HfSi2C3 (space group Cmc21), (110) surface, 14.9 Å film; r2SCAN meta-GGA; ionisation energy 3.8 eV
ZrO2, (001) film, about 8 Å thick; GGA-PBEsol; ionisation energy 5.2 eV
CrCdSTe(11-20) surface (space group #156), 3.8 Å thick layer; GGA-PBE; ionisation energy 4.3 eV
CaCdAsBr (space group P-6m2), (11-20) surface, 9.6 Å film; GGA-PBE; ionisation energy 4.5 eV
Hf2ZrS2Se4, 2D slab; GGA-PBE; ionisation energy 5.7 eV
AlSb (space group F-43m), (110) surface, 10.9 Å film; LAK; ionisation energy 5.1 eV [lab value: ionisation energy 5.22 eV (single crystal, (110) face, 2e+17 carriers per cm³, 300 K, p-type, photoemission threshold)]
Ga3AlN2P2(0 1 0) surface (space group #8), 7.0 Å thick layer; DFT-LDA; ionisation energy 5.6 eV
corundum-type In2O3 (space group R-3c), (0001) surface, 9.7 Å film; HSE06@PBE; ionisation energy 7.7 eV [lab value: In2O3 (Ia-3): ionisation energy 8.15 eV]
Ga2AlAsSb2(11-20) surface (space group #156), 6.4 Å thick layer; DFT-LDA; ionisation energy 5.1 eV
iron disulfide (FeS2), film, in (001) orientation,, about 8 Å thick, with tellurium in place of the outermost sulfur; GGA-PBEsol; ionisation energy 4.5 eV
hawleyite (cadmium sulfide), (1 1 0) slab, 6.2 Å thick layer; PW91; ionisation energy 5.9 eV [lab value: CdS (phase not stated): ionisation energy 6.7 eV (single crystal, (110) face, 1x1 surface)]
WSSe, sheet; revPBE (remark: doubtful); ionisation energy 4.9 eV